Computed values

Formula; Symmetry; System; Method; Remark; Result
monoclinic HfO2; P21/c; La on Hf's site, charge 0, spin 1/2, about C1 symmetry, nucleus: O with 3 Hf at 2.05 to 2.14 Å, 4.93 Å from the atom with the most spin; r2SCAN on HSE06 geometries; -; "quadrupolar coupling constant χ of oxygen-17 0.59 MHz; Voronoi spin population of the atom 0.019 electrons"
B4 ZnO; -; O-site Se, charge +1, spin 1/2, about C1 symmetry, nucleus: O with 4 Zn at 1.95 to 1.99 Å, 3.27 Å from the atom with the most spin; r2SCAN on HSE06 geometries; -; "quadrupolar coupling constant χ of oxygen-17 0.65 MHz; Voronoi spin population of the atom 0.065 electrons"
ordered Hf₀.₅Zr₀.₅O₂; Pc; Hf-site Ga, polar orthorhombic phase, Hf and Zr in alternate (001) planes, charge +1, spin 1, about C1 symmetry, nucleus: O with 1 Ga at 1.95 Å and 2 Zr at 2.05 to 2.20 Å, 2.73 Å from the atom with the most spin; r2SCAN on HSE06 geometries; a lower, rearranged state exists; "quadrupolar coupling constant χ of oxygen-17 -3.05 MHz; Voronoi spin population of the atom 0.055 electrons"
hafnon (HfSiO₄); -; Si-site Al, charge +1, spin 1, about C2 symmetry, nucleus: O with 1 Si at 1.63 Å and 2 Hf at 2.11 to 2.32 Å, 2.79 Å from the atom with the most spin, mean of 2 alike; r2SCAN on HSE06 geometries; a lower, rearranged state exists; "quadrupolar coupling constant χ of oxygen-17 2.70 MHz; Voronoi spin population of the atom 0.044 electrons"
monoclinic ZrO2; P21/c; Ti on Zr's site, charge +2, spin 1, about C1 symmetry, nucleus: O with 3 Zr at 2.06 to 2.14 Å, 4.99 Å from the atom with the most spin; r2SCAN on HSE06 geometries; "a lower, rearranged state exists; the sign means little, as η is near 1"; quadrupolar coupling constant χ of oxygen-17 -1.21 MHz
beta-Ga₂O₃; C2/m; O interstitial, charge +1, spin 1/2, about C1 symmetry, nucleus: O with 1 O at 1.31 Å and 1 Ga at 2.00 Å, part of the defect and with the most spin; r2SCAN on HSE06 geometries; -; "quadrupolar coupling constant χ of oxygen-17 14.2 MHz; Voronoi spin population of the atom 0.479 electrons"
quartz (SiO₂); P3₂21; Si-site C, charge -1, spin 1/2, about C1 symmetry, nucleus: O with 1 C at 1.33 Å and 1 Si at 1.60 Å, 1.33 Å from the atom with the most spin; r2SCAN on HSE06 geometries; this charge is never the stable one; "quadrupolar coupling constant χ of oxygen-17 -10.1 MHz; Voronoi spin population of the atom 0.076 electrons"
bixbyite In₂O₃; Ia-3; In-site Cu, charge +1, spin 3/2, on the In site with 6 O at a mean 2.18 Å, about C1 symmetry, nucleus: O with 1 Cu at 2.07 Å and 3 In at 2.18 to 2.26 Å, 2.07 Å from the atom with the most spin; r2SCAN on HSE06 geometries; the ground state is unsure; "quadrupolar coupling constant χ of oxygen-17 3.74 MHz; Voronoi spin population of the atom 0.236 electrons"
ZnGaInO₄; P2/m; Zn-site Mg next to the Zn vacancy, Ga and Zn ordered in rows, charge -1, spin 1/2, about C1 symmetry, nucleus: O with 3 In at 2.09 to 2.10 Å, 3.08 Å from the atom with the most spin; r2SCAN on HSE06 geometries; this charge is never the stable one; "quadrupolar coupling constant χ of oxygen-17 2.84 MHz; Voronoi spin population of the atom 0.074 electrons"
theta-Al2O3; C2/m; F on O's site, charge 0, spin 1/2, on the O site with 3 Al at a mean 1.79 Å, about Cs symmetry, nucleus: O with 3 Al at 1.76 to 1.87 Å, 3.05 Å from the atom with the most spin; r2SCAN on HSE06 geometries; this charge is never the stable one; "quadrupolar coupling constant χ of oxygen-17 3.10 MHz; Voronoi spin population of the atom 0.041 electrons"
alpha-quartz GeO₂; P3₁21; Ge-site B, charge +1, spin 1, about C1 symmetry, nucleus: O with 1 B at 1.44 Å and 1 Ge at 1.81 Å, 2.41 Å from the atom with the most spin; PBEsol on HSE06 geometries; "a lower, rearranged state exists; the sign means little, as η is near 1"; quadrupolar coupling constant χ of oxygen-17 3.63 MHz
anatase TiO₂; I4₁/amd; Ti-site Al, charge +1, spin 1, about Cs symmetry, nucleus: O with 3 Ti at 1.91 to 2.00 Å, 2.73 Å from the atom with the most spin, mean of 2 alike; DD-PBE0 on HSE06 geometries; "a lower, rearranged state exists; the sign means little, as η is near 1"; quadrupolar coupling constant χ of oxygen-17 -1.04 MHz